At the PET-OMat-S (machine-learned potential) level, MoCo3Al2 (P4/mmm, no. 123) shows a volume of 12.0 Å³/atom. At the OFR2 level, a neutral Mg vacancy (next to 3 Ag, 1 Ga and 10 Mg) in Mg6Ag2Ga (P-3m1) (36-atom cell, from the pure elements) (remark: doubtful: it includes the strain energy of another functional's geometry) shows a formation energy of 0.48 eV.